First-principles data

HSE06-D3(BJ)//r2SCAN+rVV10 with a CCSD(T) cluster correction predicts that the etch step (*O)3Si(NH2) + HF(g) + H2O(g) → (*O)2SiF(NH2) + *OH + H2O(g) (HF breaking the Si-O back bond, with H2O as the proton's relay) on α-cristobalite SiO₂(101) surface with 4.9 single silanols/nm² (1.63 nm² cell) (remark: not checked against measurements) has a total binding energy of the two coadsorbed reactants relative to the free molecules and surface (negative if bound) of -1.17 eV, an overall reaction energy (isolated reactants to isolated products) of 0.33 eV and a final-state energy relative to the separated reactants (products still adsorbed) of -0.15 eV.